C$_4$H$_7$N$_3$O$_3$ (P2$_1$/c) by r²SCAN+rVV10 shifted to the HSE06 gap → direct optical absorption onset E$_{onset}$ at 1 μm⁻¹ 5.57 eV, calculated absorption onset relative to the band gap 0.28 eV, direct optical absorption onset E$_{onset}$ at 10 μm⁻¹ 6.22 eV, optical absorption coefficient for vertical transitions at a wavelength of 589 nm 0.00 per μm, ideal PCE at 0.5 μm absorber thickness (direct transitions only) 0.0 %
Nb6InAl (Pm-3) by r2SCAN meta-GGA → DOS(E$_F$) 1.37 per eV per atom
CmMnAsO (P4/nmm) by HSE06 hybrid DFT → calculated bandgap energy 1.45 eV
Nb$_4$Li$_2$O$_{11}$ (C2/m) by r²SCAN+rVV10 → m$_e$* 1.60 m0
ScNi2Zn (I4/mmm) by r2SCAN meta-GGA → dip position in the reflection spectrum 540 nm, dip reflectance 47 %
CrPb$_3$O$_6$ (Cmc2$_1$) by r²SCAN+rVV10 shifted to the HSE06 gap → calculated absorption onset relative to the band gap 0.07 eV, direct optical absorption onset E$_{onset}$ at 10 μm⁻¹ 2.57 eV, optical absorption coefficient for vertical transitions at a wavelength of 589 nm 0.00 per μm, ideal PCE at 0.5 μm absorber thickness (direct transitions only) 15.7 %
Ra2AcRuO6 (R-3) by r2SCAN meta-GGA → nearest-neighbour Ru–O distance 1.97 Å, nearest-neighbour Ac–O distance 2.43 Å, nearest-neighbour Ra–O distance 2.94 Å
UMnRa$_2$O$_6$ (Fm$\bar{3}$m) by r²SCAN+U → effective density of states in the valence band at 300 K 6.9e+20 cm^-3, valence-band separation E$_{v1}$ − E$_{v2}$ within the VBM spin channel 0.00 eV, energy separation between the spin-up and spin-down valence-band maxima 1.35 eV
Pt$_3$NiY$_4$ (Pmm2) by r2SCAN meta-GGA → DOS(E$_F$) 0.70 per eV per atom
PuAlSrO$_6$ (P$\bar{3}$1c) by r2SCAN meta-GGA → absolute value of the spin moment μ$_S$ at the Pu site (SOC included) 1.07 Bohr magnetons, spin contribution to the total magnetic moment with SOC 0.96 μB per formula unit
Li2ErYSe4 (P2/m) by r2SCAN meta-GGA → hole effective mass perpendicular to the bc plane 0.36 m0, m*$_h$,b 1.8 m0, hole effective mass along c 1.9 m0
InAg$_3$ (I4/mmm) by r2SCAN meta-GGA → main component V$_{zz}$ of the EFG tensor at In -0.45 ×10²¹ V/m², EFG asymmetry parameter η at the In site 0.00, magnitude of the In quadrupole coupling constant 8.40 MHz, highest In NQR frequency 1.40 MHz
Ti6IrZn (Pm-3) by r2SCAN meta-GGA → mean atomic spin moment of titanium including its induced spin density 0.61 Bohr magnetons
AuMg$_5$ (P$\bar{6}$2m) by r2SCAN meta-GGA → gold 5d density of states at the Fermi energy per eV per gold atom 0.026
SnRaNa$_2$ (Pmmn) by r2SCAN meta-GGA → main component V$_{zz}$ of the EFG tensor at Na 1.57 ×10²¹ V/m², EFG asymmetry parameter η at the Na site 0.27, magnitude of the Na quadrupole coupling constant 3.95 MHz, highest Na NQR frequency 2.00 MHz, main component V$_{zz}$ of the EFG tensor at Ra -9.83 ×10²¹ V/m², EFG asymmetry parameter η at the Ra site 0.07
K2Mn3Cl8 (C2/m) by r²SCAN+U+rVV10 shifted to the HSE06 gap → direct optical absorption onset E$_{onset}$ at 1 μm⁻¹ 5.57 eV, calculated absorption onset relative to the band gap 0.46 eV, direct optical absorption onset E$_{onset}$ at 10 μm⁻¹ 6.48 eV, optical absorption coefficient for vertical transitions at a wavelength of 589 nm 0.00 per μm, ideal PCE at 0.5 μm absorber thickness (direct transitions only) 0.0 %